{"compound": "Ba2SrInN", "space_group": "#123", "method": "MS2", "remark": "doubtful: it includes the strain energy of another functional's geometry", "formation energy per atom [eV/atom]": -0.42}
{"compound": "Hf2ZrAlC4", "space_group": "#47", "method": "SevenNet-l3i5 (machine-learned potential)", "formation energy per atom [eV/atom]": -0.53}